| Formula | Space group | Case | Theory | Result |
|---|---|---|---|---|
| rhombohedral Sn3AuLi2Sr3 | R32 | - | PBEsol | heat of formation -0.62 eV/atom |
| tetragonal PbSrSe2 | P4/mmm | (110) slab, 12.3 Å film | r2SCAN | ionization potential (IP) 4.38 eV |
| monoclinic Ag2W5 | C2/m | (100) slab, 9.2 Å film | HSE12s | theoretical E_g 0.00 eV |
| tetragonal W4Ta | I4/m | (100) slab, 14.2 Å film | HSE06 | theoretical E_g 0.00 eV |